According to HSE06, CuGeSiP3 (Cc) (remark: doubtful: it includes the strain energy of another functional's geometry) has an energy per atom referenced to the Cm-ordered phase with 71% unlike pairs of -4.588 meV/atom.